Simulation summary

MoWCr10 [P-1] by PET-OMat-S (machine-learned potential) (remark: without LO-TO splitting) -> highest zone-center phonon frequency 336 cm⁻¹
InAl3STe5 [Cm], under an applied pressure of 4.5 GPa by rVV10 -> hole mass (harmonic mean over directions) 0.600 m_e
CuHg2GaS4 [Fmm2] by BEEF-vdW (remark: doubtful: it includes the strain energy of another functional's geometry) -> energy relative to the I-4 order 15.26 meV/atom
ZrMnRh2 [P4/mmm] by SevenNet-l3i5 (machine-learned potential) -> shear modulus (Hill average) 50.83 GPa, Young's modulus (Hill average) 138.8 GPa, Poisson's ratio (Hill average) 0.366, longitudinal speed of sound in a polycrystal 5.104 km/s, transverse speed of sound in a polycrystal 2.348 km/s, elastic Debye temperature 313.6 K